DFT results

formula, system, method, remark, result
gaseous CrI, name: chromium monoiodide, ωB97X-D3(BJ), -, Cr Hirshfeld charge 0.35 e; I Hirshfeld charge -0.35 e; Hirshfeld Nα − Nβ for the Cr atom 4.92; Hirshfeld Nα − Nβ for the I atom 0.08
gaseous CrO2Cl⁺, "singlet, cation of: chlorodioxochromium", ωB97X-D3(BJ), -, Cr Hirshfeld charge 1.08 e; Hirshfeld partial charge on each oxygen atom -0.09 e; Cl Hirshfeld charge 0.10 e
gaseous Cr(CO)5⁻, "doublet, anion of: pentacarbonylchromium", ωB97X-D3(BJ), -, Cr Hirshfeld charge 0.12 e; lowest carbonyl ligand Hirshfeld charge q(CO) -0.26 e; highest q_Hirshfeld among the carbonyl ligands -0.21 e; Hirshfeld Nα − Nβ for the Cr atom 0.34; lowest net spin Nα − Nβ on one CO ligand (Hirshfeld partitioning) -0.01; highest Hirshfeld spin population on one carbonyl ligand 0.16
gaseous CrOCl2, name: dichlorooxochromium, ωB97X-D3(BJ), -, Cr Hirshfeld charge 0.68 e; O Hirshfeld charge -0.25 e; Hirshfeld partial charge on each chlorine atom -0.22 e; Hirshfeld Nα − Nβ for the Cr atom 2.13; Hirshfeld Nα − Nβ for the O atom -0.24; integrated spin density on each Cl atom (Hirshfeld partitioning) 0.06
gaseous CrO2⁺, "doublet, cation of: chromium dioxide", ωB97X-D3(BJ), -, Cr Hirshfeld charge 1.28 e; Hirshfeld partial charge on each oxygen atom -0.14 e; Hirshfeld Nα − Nβ for the Cr atom 1.28; integrated spin density on each O atom (Hirshfeld partitioning) -0.14
gaseous Cr(acac)3⁻, "quintet, anion of: tris(acetylacetonato)chromium", ωB97X-D3(BJ), a ground state's spin is unsure, Cr Hirshfeld charge 0.48 e; least positive Hirshfeld charge on one acetylacetonato ligand -0.53 e; most positive Hirshfeld charge on one acetylacetonato ligand -0.41 e; Hirshfeld Nα − Nβ for the Cr atom 3.63; lowest Hirshfeld spin population on one acetylacetonato ligand 0.12; highest Hirshfeld spin population on one acetylacetonato ligand 0.13
gaseous Cr(PF3)⁻, "sextet, anion of: (trifluorophosphine)chromium", ωB97X-D3(BJ), -, Cr Hirshfeld charge -0.62 e; net Hirshfeld charge of the PF3 fragment -0.38 e; Hirshfeld Nα − Nβ for the Cr atom 4.53; Hirshfeld spin population on the trifluorophosphine ligand 0.47